Calculated properties

Calculations on an isolated sheet of MoSeS (C2/m, no. 12) (2-layer slab) with HSE06@PBE yield an ionization energy of 5.38 eV. Experiment gives BeF2 (amorphous, vitreous) a density of 2 g/cm³. Calculations on alpha-quartz-type BeF2 with r2SCAN yield a density of 2.414 g/cm³. Calculations on MoCrAl(110) surface (I4mm, no. 107) (d_slab = 11.0 Å) with PW91 (remark: doubtful: it includes the strain energy of another functional's geometry) yield a surface energy of 2.22 J/m2. With PBEsol, we obtain for a neutral vacancy on the B sublattice in schiavinatoite (BNbO4) (36-atom supercell) a mean outward shift of the defect site's first shell of neighbours of 0.071 Å and a largest shift of a host atom of 0.072 Å. Calculations on δ′-Ti2N(101) surface (d_slab = 11.2 Å) with PBE (remark: doubtful: it includes the strain energy of another functional's geometry) yield a surface energy of 2.42 J/m2. As measured, Co (Fm-3m) has a mean surface energy of 1.95 J/m² (solid at melting point). Calculations on the (001) surface of Co (Fm-3m) (19.3 Å film) with PBEsol yield a surface energy of 2.90 J/m2. With r2SCAN+SOC, we obtain for the (110) surface of TiZrN2 (P4/mmm) (4.4 Å film) a density of states within about 0.2 eV of the Fermi level of 0.534 states/eV per atom. With r2SCAN, we obtain for MoRuSi(110) surface (F-43m, no. 216) (d_slab = 6.1 Å) a mean distance to the nearest neighbour of 2.428 Å, a distance between the film's outermost nuclei of 4.060 Å and a shortest distance between two atoms of 2.370 Å. Calculations on AuCuSn2(11-20) surface (P-3m1, no. 164) (d_slab = 4.2 Å) with PBEsol yield a density of states within about 0.2 eV of the Fermi level of 0.499 states/eV per atom. Calculations on a sheet of Zn3Pb2SiCl18 with PBEsol yield an electron affinity of 6.13 eV. With EAM (force field), we obtain for Ti4FeCo3 (Im-3m, no. 229) a transverse speed of sound in a polycrystal of 2.460 km/s and an elastic Debye temperature of 341.5 K. With WC, we obtain for SrAlSi (P-6m2) (remark: doubtful: it includes the strain energy of another functional's geometry) an energy of formation of -0.42 eV/atom. Calculations on P2Se3 (C2/m) with HSE06 yield a theoretical band gap of 0.62 eV. Calculations on In substituting for Si in NbSiC2 (R3m) (1 in 7) with PBEsol yield a substitution energy of 1.49 eV. Calculations on ordered Ba0.5Sr0.5ZrO3 (I-42m, no. 121) with PBEsol yield a mean electron mass of 0.71 m_e. Calculations on beta-Sn3N4(10-10) surface (d_slab = 7.6 Å) with HSE06 yield an electron affinity of 6.01 eV. With r2SCAN, we obtain for an isolated sheet of TiSTe (P3m1, no. 156) (1 layer thick) a work function of 5.08 eV. Calculations on ordered Cd0.125Hg0.375Zn0.5Se (R3m, no. 160) with r2SCAN+rVV10 yield a hole mass (harmonic mean over directions) of 0.105 m_e. With PET-OMat-S (machine-learned potential), we obtain for a neutral vacancy on the Co sublattice in RhCo (P-6m2, no. 187) (Co-rich chemical potentials, 36 atoms per supercell, biaxial ε∥ = +2% in (0001)) a defect formation energy of 1.47 eV. With HSE03, we obtain for TiWO5(100) surface (Pmn21, no. 31) (d_slab = 3.8 Å) an ionization energy of 7.90 eV. With vdW-DF-cx, we obtain for ZnSiN2(11-20) surface (R3m, no. 160) (d_slab = 4.6 Å) an ionization energy of 5.48 eV. Calculations on a K-for-Ba substitution in Ba2NbTiO6 (P4/mmm, no. 123) (1 of 6 replaced) with PBE (remark: doubtful) yield a substitution energy of 1.52 eV. With LDA, we obtain for LaMnSi2(001) surface (Cmcm, no. 63) (d_slab = 10.0 Å) a work function of 3.91 eV. With PBE, we obtain for the (11-20) surface of MnFeSe2 (P-3m1) (3.8 Å film) a work function of 5.18 eV. With PBEsol, we obtain for ordered Sc0.5In0.5N(100) surface (C2/m, no. 12) (d_slab = 14.5 Å) a work function of 3.99 eV. Calculations on the (100) surface of ZrCuSi2 (P4/nmm) (7.4 Å film) with PBEsol yield a surface energy of 2.13 J/m2. Calculations on CsBSe3(001) surface (P21/c, no. 14) (d_slab = 6.1 Å) with PET-OMat-S+D3(BJ) (machine-learned potential) yield a surface energy of 0.31 J/m2. Calculations on Cr2In(110) surface (I4/mmm, no. 139) (d_slab = 4.3 Å) with PBEsol yield a theoretical band gap of 0.00 eV. With PBE, we obtain for a thin film exposing the (110) face of ordered Mg0.5Cd0.5 (thickness ~8 Å, Sc replacing the outermost Cd atoms) a mean distance to the nearest neighbour of 3.000 Å, a height between the outermost atoms of 6.361 Å and a distance from a replaced site to the nearest atom of the rest of the film of 3.003 Å. Calculations on Sr2RuPbO6 (C2/m, no. 12) with r2SCAN (remark: doubtful: it includes the strain energy of another functional's geometry) yield an energy of mixing from SrRuO3 and SrPbO3 in the Cmcm structure of -6.895 meV/atom. Calculations on MgScPtSi(10-10) surface (P63mc, no. 186) (d_slab = 3.7 Å) with PW91 yield a work function of 2.92 eV. Calculations on Ag2CuAl2(001) surface (C2/m, no. 12) (d_slab = 13.9 Å) with PBE+D3(BJ) yield a work function of 4.06 eV.